Crystal  Space group  Theory  Result
hexagonal AlGe5Mn6Y  No. 187  r2SCAN meta-GGA  average atomic basin volume of yttrium from Bader analysis 14.3 Å³; average atomic basin volume of manganese from Bader analysis 12.9 Å³; average atomic basin volume of aluminum from Bader analysis 11.3 Å³; average atomic basin volume of germanium from Bader analysis 18.8 Å³
ZrTeS  P3m1  r2SCAN+rVV10  average atomic basin volume of zirconium from Bader analysis 13.7 Å³; average atomic basin volume of tellurium from Bader analysis 37.7 Å³; average atomic basin volume of sulfur from Bader analysis 29.5 Å³
tetragonal AuPd4Pt4  No. 139  r2SCAN meta-GGA  average atomic basin volume of palladium from Bader analysis 14.3 Å³; average atomic basin volume of platinum from Bader analysis 16.3 Å³; average atomic basin volume of gold from Bader analysis 16.0 Å³
tetragonal O6RhSr2Zn  No. 87  r2SCAN meta-GGA  average atomic basin volume of strontium from Bader analysis 15.7 Å³; average atomic basin volume of zinc from Bader analysis 8.0 Å³; average atomic basin volume of rhodium from Bader analysis 9.4 Å³; average atomic basin volume of oxygen from Bader analysis 12.2 Å³
hexagonal MoSe4Te2W2  No. 187  r2SCAN+rVV10  average atomic basin volume of tungsten from Bader analysis 14.6 Å³; average atomic basin volume of molybdenum from Bader analysis 15.4 Å³; average atomic basin volume of tellurium from Bader analysis 28.2 Å³; average atomic basin volume of selenium from Bader analysis 26.2 Å³
monoclinic Ga3Mg2Rh  No. 15  r2SCAN meta-GGA  average atomic basin volume of magnesium from Bader analysis 6.2 Å³; average atomic basin volume of rhodium from Bader analysis 28.3 Å³; average atomic basin volume of gallium from Bader analysis 19.9 Å³
CaNi2Zn4  I4/mmm  r2SCAN meta-GGA  average atomic basin volume of calcium from Bader analysis 12.3 Å³; average atomic basin volume of nickel from Bader analysis 14.4 Å³; average atomic basin volume of zinc from Bader analysis 15.1 Å³
CoMnAsO6  C2/c  r2SCAN+U  average atomic basin volume of cobalt from Bader analysis 8.0 Å³; average atomic basin volume of manganese from Bader analysis 6.5 Å³; average atomic basin volume of arsenic from Bader analysis 5.7 Å³; average atomic basin volume of oxygen from Bader analysis 10.9 Å³
orthorhombic Ga2Mg5Sr  No. 71  r2SCAN meta-GGA  average atomic basin volume of strontium from Bader analysis 22.5 Å³; average atomic basin volume of magnesium from Bader analysis 12.7 Å³; average atomic basin volume of gallium from Bader analysis 53.2 Å³
monoclinic F5LiSn2  No. 9  r2SCAN meta-GGA  average atomic basin volume of lithium from Bader analysis 3.1 Å³; average atomic basin volume of tin from Bader analysis 21.3 Å³; average atomic basin volume of fluorine from Bader analysis 14.7 Å³
monoclinic V3Zn4  No. 11  r2SCAN meta-GGA  average atomic basin volume of vanadium from Bader analysis 12.6 Å³; average atomic basin volume of zinc from Bader analysis 14.9 Å³
Hf4CoCuAs2  Pm  r2SCAN meta-GGA  average atomic basin volume of hafnium from Bader analysis 14.8 Å³; average atomic basin volume of cobalt from Bader analysis 17.9 Å³; average atomic basin volume of copper from Bader analysis 17.8 Å³; average atomic basin volume of arsenic from Bader analysis 21.6 Å³
tetragonal Cr2LaO8Y  No. 119  r2SCAN+U  average atomic basin volume of lanthanum from Bader analysis 17.3 Å³; average atomic basin volume of yttrium from Bader analysis 12.4 Å³; average atomic basin volume of chromium from Bader analysis 7.7 Å³; average atomic basin volume of oxygen from Bader analysis 15.5 Å³
monoclinic Al2Ba2CuF14Mn  No. 15  r2SCAN+U  average atomic basin volume of barium from Bader analysis 22.9 Å³; average atomic basin volume of copper from Bader analysis 8.9 Å³; average atomic basin volume of manganese from Bader analysis 10.0 Å³; average atomic basin volume of aluminum from Bader analysis 3.0 Å³; average atomic basin volume of fluorine from Bader analysis 13.0 Å³
Y2AgGa8  P4/mmm  r2SCAN meta-GGA  average atomic basin volume of yttrium from Bader analysis 15.3 Å³; average atomic basin volume of silver from Bader analysis 19.3 Å³; average atomic basin volume of gallium from Bader analysis 20.2 Å³
Sr2RhIrGe2  Ibam  r2SCAN+rVV10  average atomic basin volume of strontium from Bader analysis 24.5 Å³; average atomic basin volume of rhodium from Bader analysis 18.9 Å³; average atomic basin volume of iridium from Bader analysis 21.4 Å³; average atomic basin volume of germanium from Bader analysis 28.6 Å³
orthorhombic AgBaNdSeTe2  No. 63  r2SCAN+rVV10  average atomic basin volume of silver from Bader analysis 22.0 Å³; average atomic basin volume of barium from Bader analysis 27.9 Å³; average atomic basin volume of neodymium from Bader analysis 20.5 Å³; average atomic basin volume of tellurium from Bader analysis 42.2 Å³; average atomic basin volume of selenium from Bader analysis 31.7 Å³
tetragonal AlGa2Sc5  No. 140  r2SCAN meta-GGA  average atomic basin volume of scandium from Bader analysis 14.2 Å³; average atomic basin volume of gallium from Bader analysis 29.5 Å³; average atomic basin volume of aluminum from Bader analysis 39.8 Å³
orthorhombic CuNi3Zr4  No. 25  r2SCAN meta-GGA  average atomic basin volume of zirconium from Bader analysis 15.0 Å³; average atomic basin volume of nickel from Bader analysis 18.7 Å³; average atomic basin volume of copper from Bader analysis 18.5 Å³
hexagonal Co2GaSr  No. 194  r2SCAN meta-GGA  average atomic basin volume of strontium from Bader analysis 21.9 Å³; average atomic basin volume of cobalt from Bader analysis 18.9 Å³; average atomic basin volume of gallium from Bader analysis 21.5 Å³
orthorhombic In2La3Sc  No. 65  r2SCAN meta-GGA  average atomic basin volume of lanthanum from Bader analysis 27.8 Å³; average atomic basin volume of scandium from Bader analysis 22.1 Å³; average atomic basin volume of indium from Bader analysis 39.5 Å³
monoclinic Mn3(AsO4)2 (manganese orthoarsenate)  No. 14  r2SCAN+U  average atomic basin volume of manganese from Bader analysis 11.6 Å³; average atomic basin volume of arsenic from Bader analysis 7.6 Å³; average atomic basin volume of oxygen from Bader analysis 15.2 Å³
monoclinic Ru2Y3Zn4  No. 12  r2SCAN meta-GGA  average atomic basin volume of yttrium from Bader analysis 15.9 Å³; average atomic basin volume of ruthenium from Bader analysis 24.5 Å³; average atomic basin volume of zinc from Bader analysis 19.3 Å³
tetragonal Nb2Zn  No. 136  r2SCAN meta-GGA  average atomic basin volume of niobium from Bader analysis 17.1 Å³; average atomic basin volume of zinc from Bader analysis 15.4 Å³
monoclinic AgCrS4Ti  No. 3  r2SCAN meta-GGA  average atomic basin volume of silver from Bader analysis 18.4 Å³; average atomic basin volume of chromium from Bader analysis 9.5 Å³; average atomic basin volume of titanium from Bader analysis 8.8 Å³; average atomic basin volume of sulfur from Bader analysis 24.3 Å³
monoclinic AsFNi  No. 4  r2SCAN meta-GGA  average atomic basin volume of nickel from Bader analysis 10.8 Å³; average atomic basin volume of arsenic from Bader analysis 20.0 Å³; average atomic basin volume of fluorine from Bader analysis 12.2 Å³
hexagonal Co3O8Te  No. 186  r2SCAN+U  average atomic basin volume of cobalt from Bader analysis 7.0 Å³; average atomic basin volume of tellurium from Bader analysis 9.0 Å³; average atomic basin volume of oxygen from Bader analysis 11.6 Å³
monoclinic K4O4Os  No. 12  r2SCAN meta-GGA  average atomic basin volume of potassium from Bader analysis 20.1 Å³; average atomic basin volume of osmium from Bader analysis 19.8 Å³; average atomic basin volume of oxygen from Bader analysis 17.2 Å³
orthorhombic RbFeF4 (rubidium iron tetrafluoride)  No. 57  r2SCAN+U  average atomic basin volume of rubidium from Bader analysis 25.0 Å³; average atomic basin volume of iron from Bader analysis 7.3 Å³; average atomic basin volume of fluorine from Bader analysis 14.9 Å³
tetragonal B2Ru5SnTa2  No. 127  r2SCAN meta-GGA  average atomic basin volume of tantalum from Bader analysis 13.4 Å³; average atomic basin volume of ruthenium from Bader analysis 15.5 Å³; average atomic basin volume of tin from Bader analysis 14.4 Å³; average atomic basin volume of boron from Bader analysis 7.2 Å³
KNa3Cu2P2  Pm  r2SCAN meta-GGA  average atomic basin volume of potassium from Bader analysis 20.1 Å³; average atomic basin volume of sodium from Bader analysis 10.6 Å³; average atomic basin volume of copper from Bader analysis 21.7 Å³; average atomic basin volume of phosphorus from Bader analysis 37.2 Å³
monoclinic F8Rb2Ti  No. 12  r2SCAN meta-GGA  average atomic basin volume of rubidium from Bader analysis 27.5 Å³; average atomic basin volume of titanium from Bader analysis 6.4 Å³; average atomic basin volume of fluorine from Bader analysis 16.1 Å³